cubic perovskite CaVO3
functional: vdW-DF
electronic density of states near the Fermi level (within about 0.2 eV): 0.342 states/eV per atom
degree of spin polarisation around E_F: 19.73 %

Zr3CN2 (P-3m1), +2.25% uniaxial strain along [1-100]
functional: revTPSS
electronic density of states near the Fermi level (within about 0.2 eV): 0.291 states/eV per atom